HfPdAgIn intermetallic (F-43m, cubic) by vdW-DF-cx -> enthalpy of formation -0.4 eV/atom
Rh$_{5}$InAl$_{4}$ intermetallic (P4/mmm, tetragonal) by HSE06 -> enthalpy of formation -1.2 eV/atom
GaB$_{3}$P$_{4}$ (Cm, monoclinic) by PET-OMAD-S (machine-learned potential) -> enthalpy of formation -0.2 eV/atom
tungsten germanide (W$_{2}$Ge$_{3}$) (I4/mmm, tetragonal) by HSE06 -> enthalpy of formation 0.3 eV/atom